HSE06 with spin-orbit coupling where it matters, at 300 K predicts that monoclinic Ga₂S₃ (carriers: holes) has a hole density-of-states effective mass (HSE06) of 2.75 mₑ. r2SCAN predicts that ScTiW2 (Fm-3m) has a magnetic moment of 0.0 μB per atom. r2SCAN predicts that MnPd₂ (Pnma) has an enthalpy of formation of -0.5 eV atom⁻¹. r2SCAN+U gives Cu₆Ge₅O₁₄(CO₄) (P1) a modulus of rigidity of 27 GPa and a Young's modulus of 71 GPa. r2SCAN+rVV10 gives CsTa3Te3 (P21/m) an enthalpy of formation of -0.6 eV atom⁻¹. r2SCAN gives InSnI₄ (P1) a mass density of 4.26 g/cm3, a signed distance to the hull of all other phases (positive above) of 34 meV atom⁻¹ and a crystal binding energy relative to isolated atoms of 2.33 eV atom⁻¹. r2SCAN+rVV10 gives Ra₂P₂S₆ (P3̄m1) a mean atomic volume of 25 Å3/atom. r2SCAN gives the (213̄0) surface plane of Ru₃Ge (P6₃/mmc) a vacuum work function of 4.4 eV. r2SCAN predicts that Th7Co4Ge2Si7 (Cmmm) has an enthalpy of formation of -0.7 eV atom⁻¹. PBEsol gives NiIrIn3 (P21/m) a magnetic moment of 0.0 μB per atom. r2SCAN gives Sr₅Si₂N₆ (C2/m) an enthalpy of formation of -1.1 eV atom⁻¹. r2SCAN predicts that NaHf₃Zr₆Al₆C₁₂Bi₂ (R3̄m) has an enthalpy of formation of -0.7 eV atom⁻¹. r2SCAN+rVV10 predicts that AgInF₆ (R3̄) has a modulus of rigidity of 23 GPa and a Young's modulus of 59 GPa. r2SCAN gives CsTi₁₅O₆N₁₂ (P3̄1m) a mean atomic volume of 12 Å3/atom. r2SCAN predicts that ZrTaN (P4/mmm) has an enthalpy of formation of -1.3 eV atom⁻¹. r2SCAN gives KHf4Nb8C8Se8 (P3m1) a mean atomic volume of 19 Å3/atom. r2SCAN+DMFT at 600 K with a fixed double counting gives Ni6RuPt5 (Pmmm) (double counting: fixed, kelvin: 600) a proportion of states on the magnetic ions at the poorer edge of the DMFT band gap, defined as 0 if the gap is absent or set by a broad band of 0.00 %. r2SCAN+rVV10 gives Rb2ZnTe2 (P42/mcm) an enthalpy of formation of -1.0 eV atom⁻¹. r2SCAN+rVV10 predicts that Cs₂Mn₄Se₅ (I4/m) has a mean atomic volume of 29 Å3/atom. r2SCAN predicts that SrCu2ThS4 (C2/m) has a mean atomic volume of 24 Å3/atom. r2SCAN gives Ti₅Si₃ (P6₃/mcm) (elements: metals) a minimum site-exchange energy of two unlike atoms of 4.47 eV. r2SCAN predicts that the (0 1 0) surface plane of PdRhSe₂S₂ (Pca2₁) has a vacuum work function of 4.6 eV. r2SCANh gives Bi₂₃CuAl₈O₄₈ (P1) a calculated energy gap of 1.7 eV. the study of a defect (r2SCAN+rVV10, against HSE06's band edges) predicts that a H interstitial defect (Hᵢ) in Al₂SbAs (P4̄m2) has an E_form (mid-gap Fermi level, growth conditions favoring the defect) of 1.77 eV. r2SCAN gives TaPd₃ (Pmmn) a bulk modulus B of 226 GPa. r2SCAN+rVV10 gives Ba₄AgAsSe₂ (P4/mmm) an enthalpy of formation of -1.5 eV atom⁻¹. r2SCAN predicts that MgTi₅O₁₀ (P2₁/m) has a modulus of rigidity of 73 GPa and a Young's modulus of 193 GPa. r2SCAN predicts that LiMgZnAlS4 (I-4) has an enthalpy of formation of -1.4 eV atom⁻¹. r2SCAN predicts that ThZr₂ (P6/mmm) has a magnetic moment of 0.0 μB per atom. HSE06, as a correction to r2SCAN+rVV10 predicts that the (1 0 0) surface plane of Cr₂HfO₈ (Cmcm) has a HSE06 ionization potential of 8.43 eV and an E_vac − E_CBM (HSE06, most stable face) of 6.28 eV. PBEsol gives Zr₂Ta₃C₄Bi₂ (P3̄m1) a magnetic moment of 0.0 μB per atom. r2SCAN predicts that BaSnF4 (P4/nmm) has a magnetic moment of 0.0 μB per atom.